Q: What does HSE give for a neutral missing In atom (site 4 of 5) in In5Al3As8 [Cm, monoclinic] (32-atom host supercell, chemical potentials taken from the elemental phases) (remark: doubtful: it includes the strain energy of another functional's geometry)?
A: The defect formation enthalpy ΔHf is 4.40 eV.